Calculated properties

Compound; System; Functional; Remark; Result
otherwise H-covered Si(001)-2×1; "band of the antisymmetric deformation of SiH3 bonded to Si (mixed with the antisymmetric deformation of SiH3 bonded to Ge; 2 modes per cell) at the reacting site after the step Si2H6(g) → SiH3* + SiH3* (at neighbouring atoms of two dimers in one row (bare Si and bare Ge)), 2.4 nm² cell"; r2SCAN+rVV10; the product may have lower forms; "intensity-weighted mean harmonic frequency 940 cm-1; vibrational wavenumber in the harmonic approximation with hydrogen exchanged for deuterium 673 cm-1"
amorphous InGaZnO4; "Zn atom (bonded to 5 O; 3.51 Å from the defect) at an O vacancy (charge +2; the missing O was bonded to 1 In, 2 Ga and 1 Zn; nearest metals Ga at 2.3 Å, In at 2.4 Å, Ga at 2.5 Å, Ga at 2.8 Å and Zn at 2.9 Å)"; HSE06 on r2SCAN geometries; "such values missed their lab check; a learned potential made the glass; the sign means little, as η is near 1"; C_Q(⁶⁷Zn) 19.8 MHz
low quartz (silica); Fe substituting for Si, charge -1, spin 5/2, about C2 symmetry, nucleus: O with 1 Si at 1.58 Å and 1 Fe at 1.83 Å, 1.83 Å from the atom with the most spin, mean of 2 alike; DFT-HSE06; -; "¹⁷O isotropic hyperfine coupling constant -14.7 MHz; anisotropic ¹⁷O hyperfine coupling constant b (A∥ = a + 2b) -1.79 MHz; quadrupolar coupling constant χ of oxygen-17 -3.21 MHz; nuclear quadrupole coupling asymmetry η 0.46; Voronoi spin population of the atom 0.164 electrons; integrated s spin density inside the atomic PAW sphere 0.009 electrons"
reaction Si(OSiH3)2(OH)-OSiH3 + HF + HCl (aq, Si-O cleavage, SiO2 cluster model); microsolvated by 3 additional H2O, c(preassociated etchant) = 1 mol/L, competing associative path, not the lowest path found; r2SCAN-D4/SMD//B3LYP-D4; "this method missed its lab check; a structure keeps a stray imaginary mode"; Gibbs free energy barrier at 25 °C (largest rise from the reactants or any preceding minimum) 61.9 kJ mol⁻¹